{"formula": "CCCC(a) → 2 C2(a) over Mo(321)", "xc": "optB88-vdW//rev-vdW-DF2", "remark": "the same calculation in rev-vdW-DF2 missed its lab check", "forward activation barrier from the adsorbed reactant [eV]": 0.20}
{"formula": "cubic indium phosphide", "sg": "F-43m, no. 216", "case": "substitutional zirconium impurity at the indium site, charge +1, no free-carrier scattering, 1e20 defects/cm³", "xc": "PBEsol (partly with r2SCAN force constants) + T-matrix and Boltzmann transport", "remark": "the same calculation in r2SCAN missed its lab check on dopants that give free carriers; the defect's scattering is probably a little low", "phonon thermal conductivity degradation (T = 300 K) [%]": 55, "added lattice thermal resistivity Δ(1/κL) at room temperature [m K/kW]": 24}
{"formula": "OH-terminated amorphous SiO2 (4.1 OH nm⁻²)", "case": "Si atom (in Cl3Si2; bonded to 3 Cl and Si) of the adsorbed product of the step O-H* + (O)2Si(SiCl3)Cl* → (O)3Si(SiCl3)* + HCl (earlier: Si2Cl6 binds at O-H and loses Cl as HCl, then the grafted group loses Cl as HCl to another O-H; SiCl3 = trichlorosilyl), coverage 0.69 per nm²", "xc": "PBEsol ΔSCF on r2SCAN+rVV10 geometries", "remark": "its lab check passed, but had no case like this; one small patch, and a learned potential made the glass; the surface is metastable, as it has a lower form; the product may have lower forms", "Si 2p3/2 core-electron binding energy (CEBE) from the adsorbate-free substrate's vacuum level on a scale anchored to one measured line [eV]": 108.41, "ΔBE(Si 2p3/2) vs. the substrate peak [eV]": -0.18}
{"formula": "a (111) superlattice of perovskite SrTiO3 and SrZrO3", "case": "1 and 1 cation planes in turn, stress-free", "xc": "HSE06 on r2SCAN+rVV10 geometries", "remark": "not checked against measurements", "formation energy relative to 0.5 perovskite SrTiO3 + 0.5 perovskite SrZrO3 [meV per formula unit]": 60.9}
{"formula": "the gas-phase ion-pair formation e⁻ + nBuOH → nBu⁺ (rearranged) + OH⁻ + e⁻", "case": "parent molecule: 1-butanol", "xc": "ωB97M-V//ωB97X-D3(BJ)", "remark": "not checked against measurements", "thermochemical reaction threshold ΔE(0 K) [eV]": 9.22}
{"formula": "amorphous Si3N4 bearing 4.3 NH2 groups and 4.3 NH groups per square nanometer", "case": "surface Si atom (bonded to 4 N; 3.6 Å below the adsorbate-free surface's top heavy atom) beside reacted MeSO3H (split into CH3O3S (on Si) and H (on N)), coverage 0.86 per nm²", "xc": "r2SCAN+rVV10", "remark": "one small patch, and a learned potential made the glass; the surface is metastable, as it has a lower form; other products may be lower", "distance from Si to its nearest bonded N neighbour [Å]": 1.73, "longest Si–N bond [Å]": 1.78}
{"formula": "amorphous 1:2:1 indium-gallium-zinc oxide", "case": "In atom (bonded to 6 O; 3.80 Å from the defect) at an O vacancy (charge +2; the missing O was bonded to 1 In, 2 Ga and 1 Zn; nearest metals Ga at 2.4 Å, Zn at 2.5 Å, In at 2.5 Å, Ga at 2.8 Å and Ga at 3.6 Å)", "xc": "LAK on r2SCAN geometries", "remark": "such values missed their lab check, which had only other elements; a learned potential made the glass", "¹¹⁵In C_Q [MHz]": -85}
{"formula": "the second transition state in the aqueous cleavage of the Si-O bond of Si(OH)F2-OSiH3 (a cluster model of SiO2) by F⁻", "case": "6 further explicit waters, etchant at 1 mol/L, associative path; at this point: Si-O forms", "xc": "ωB97M-V/SMD//B3LYP-D4", "Si-O WBO (bond to leaving group)": 0.65, "IAO partial charge of the central Si [e]": 1.97, "IAO partial charge of the leaving oxygen atom [e]": -1.03, "Wiberg bond order of the Si–O bond being formed": 0.09}